formula & symmetry & system & method & remark & substitution energy [eV] \\
\hline
tetragonal InTe & - & substitutional Sn on the In site (4-fold site), site fraction 1/16 & r²SCAN & doubtful & 1.10 \\
Ca$_{3}$CoIn$_{3}$Sn$_{2}$ & P$\bar{6}$2m & substitutional Mg on the Sn site, site fraction 1/6 & vdW-DF-cx & doubtful: it includes the strain energy of another functional's geometry & 0.98 \\
ScZrP$_{2}$ & R$\bar{3}$m & substitutional Ti on the Zr site, site fraction 1/7 & HSE & - & 0.90 \\
InAl$_{2}$NAs$_{2}$ & Cm & substitutional O on the N site, site fraction 1/6 & HSE & - & -2.78 \\
ZrTe$_{3}$ & P2$_{1}$/m & substitutional P on the Te site (site 3 of 3), site fraction 1/24 & rVV10 & - & 1.40 \\
TiPdSi & Pnma & Ag substituting for Pd, 1 in 8 & AM05 & doubtful: it includes the strain energy of another functional's geometry & 1.78 \\
chalcopyrite ZnSnP$_{2}$ & I$\bar{4}$2d & substitutional Ru on the Zn site, site fraction 1/8 & PET-MAD-S 1.6 (machine-learned potential) & - & 1.40 \\
CsV$_{2}$S$_{2}$O & P4/mmm & substitutional Fe on the vanadium site, site fraction 1/8 & r²SCAN+rVV10 & doubtful: it includes the strain energy of another functional's geometry & 2.01 \\
HfSb & P2$_{1}$3 & substitutional Zr on the Hf site, site fraction 1/16 & GGA-PBEsol & - & -0.36 \\
AlB2-type HfB$_{2}$ & - & substitutional Ni on the Hf site, site fraction 1/8 & GGA-PBEsol & - & 4.65 \\
triclinic CaGe$_{2}$O$_{5}$ & - & substitutional Ti on the Ge site (site 2 of 3), site fraction 1/12 & HSE & - & -4.73 \\
Sr3ScFe2O9 & P-3m1 & La substituting for Sr (site 2 of 2), 1 in 9 & r²SCAN & doubtful & -2.97 \\